DFT results

Li₃Sr₄CuAs₄ (P6₃/mmc) by r²SCAN+rVV10 → B_0 49 GPa
SrHfSb2 (R-3m) by r²SCAN → B_0 57 GPa
BaMg₂Sb₂ (P-3m1) by r²SCAN+rVV10 → B_0 41 GPa
CsSc₄O₂N₃ (R-3m) by r²SCAN+rVV10 → B_0 158 GPa
CaCo₃As₈O₁₆ (P2/m) by r²SCAN → B_0 59 GPa
TaMnGa4Al2 (P-4m2) by r²SCAN → B_0 107 GPa
iron(II) oxide (FeO) (C2/c) by r²SCAN+U → B_0 165 GPa [experiment: FeO (wustite, Fm-3m): bulk modulus 153 GPa (isothermal)]
Rb₂LiFeF₆ (Fm-3m) by r²SCAN+U → B_0 50 GPa
YHf₂N₂ (R-3m) by r²SCAN → B_0 183 GPa
KLa₃GeTe₃ (I4₁32) by r²SCAN+rVV10 → B_0 43 GPa
Bi4CrWO12 (C2) by r²SCAN+U → B_0 68 GPa
LiGdAg₂Ir₂(SO₄)₆ (Cc) by r²SCAN → B_0 64 GPa
silver tetrachlorogallate (AgGaCl₄) (P-42c) by r²SCAN+rVV10 → B_0 12 GPa
La2HgO2 (I4/mmm) by r²SCAN → B_0 63 GPa
PbTiTeO₆ (P312) by r²SCAN → B_0 105 GPa
Ca₄Sc₇HfZr₄AsS₂₃ (P1) by r²SCAN+rVV10 → B_0 49 GPa